Calculated properties

HSEsol gives tetragonal Fr₂MnI₂Cl₄ [I4/mmm, no. 139] (+1% biaxial (001) strain at constant perpendicular cell length) a magnetization M of 0.33 μB per atom.
SOGGA predicts that tetragonal Mg₂CuAlSe₄ [I-42m, no. 121] (+3% isotropic strain within the (100) plane) has a lowest Γ-point phonon frequency excluding acoustic modes (imaginary reported as negative) of 61.74 1/cm.
HSE06 gives Pb2AlNbO6 [Fm-3m] (+3.6% shear strain between [001] and [110]) a calculated lowest direct bandgap of 3.581 eV.
PET-MAD-S 1.6 (machine-learned potential) gives In2Al2PAs3 [P3m1] (-1.2% biaxial strain in the (10-10) plane) a lowest Γ-point phonon frequency excluding acoustic modes (imaginary reported as negative) of 41.82 1/cm.